Calculated properties

With B3LYP-D4/C-PCM, we obtain for the second transition state in the aqueous cleavage of the Si-Si bond of SiF2-Si on an edge of a ten-atom cage cut from silicon and capped with H, as on a (100) face (a cluster model of silicon) by F⁻ (3 further explicit waters, etchant at 1 mol/L, associative path; at this point: Si-O forms and Si-Si breaks) a distance between the central Si and the leaving Si of 3.763 Å, an absolute value of the imaginary frequency of 156 cm^-1, a silicon–oxygen separation along the forming bond of 2.260 Å and an attack angle relative to the bond to the leaving group of 98 °.
Calculations on the second intermediate in the aqueous cleavage of the Si-Si bond of Si(OH)2F-SiH3 (a cluster model of silicon) by F⁻ (3 further explicit waters, etchant at 1 mol/L, associative path; at this point: with the bond broken and a new group on the center) with B3LYP-D4/C-PCM yield a distance between the central Si and the leaving Si of 4.267 Å.
With B3LYP-D4/C-PCM, we obtain for the first transition state in the aqueous oxidation of the Si-Si bond of SiH(OSiH3)(SiH3)-SiH3 (a cluster model of silicon's native oxide) by HO2⁻ (3 further explicit waters, etchant at 1 mol/L, multistep oxidation; at this point: Si-O forms) a distance between the central Si and the leaving Si of 2.341 Å, an absolute value of the imaginary frequency of 36 cm^-1, a silicon–oxygen separation along the forming bond of 2.584 Å and an attack angle relative to the bond to the leaving group of 76 °.
Calculations on the third transition state in the aqueous cleavage of the Si-Si bond of SiH2(OH)-Si(SiH3)3 (a cluster model of silicon) by OH⁻ (3 further explicit waters, etchant at 1 mol/L, associative path; at this point: H transfer) with B3LYP-D4/C-PCM yield a distance between the central Si and the leaving Si of 4.007 Å and an absolute value of the imaginary frequency of 1578 cm^-1.
With B3LYP-D4/C-PCM, we obtain for the intermediate in the aqueous cleavage of the Si-Si bond of SiH(SiH3)2-SiH3 (a cluster model of silicon) by water (3 further explicit waters, in pure water, direct path with no adduct; at this point: with the bond broken and a new group on the center) a distance between the central Si and the leaving Si of 3.986 Å, a new-bond length d(Si–O) of 1.682 Å and an angle between the newly bound group and the leaving group at the reaction center of 50 °.
Calculations on the third transition state in the aqueous cleavage of the Si-Si bond of Si(SiH3)2(OH)-SiH3 (a cluster model of silicon) by F⁻ (2 further explicit waters, etchant at 1 mol/L, associative path; at this point: H transfer) with B3LYP-D4/C-PCM yield a distance between the central Si and the leaving Si of 4.068 Å and an absolute value of the imaginary frequency of 700 cm^-1.
Calculations on the first intermediate in the aqueous cleavage of the Si-Si bond of SiF2-Si on an edge of a ten-atom cage cut from silicon and capped with H, as on a (100) face (a cluster model of silicon) by OH⁻ (3 further explicit waters, etchant at 1 mol/L, associative path; at this point: adduct) with B3LYP-D4/C-PCM yield a distance between the central Si and the leaving Si of 2.364 Å, a new-bond length d(Si–O) of 1.698 Å and an angle between the newly bound group and the leaving group at the reaction center of 124 °.
Calculations on the second intermediate in the aqueous oxidation of the Si-Si bond of SiH2(OH)-SiH(SiH3)2 (a cluster model of silicon) by H2O2 (3 further explicit waters, etchant at 1 mol/L, multistep oxidation; at this point: adduct) with B3LYP-D4/C-PCM yield a distance between the central Si and the leaving Si of 2.353 Å.